Simulation summary

| compound | symmetry | case | method | remark | transition level ε(1+/0) measured from the VBM [eV] | transition level ε(1+/0) measured down from the CBM [eV] |
|---|---|---|---|---|---|---|
| CsPrS2 | No. 166 | Cs_i defect | DD-RSH-CAM | 4f levels left out | 3.67 | 0.04 |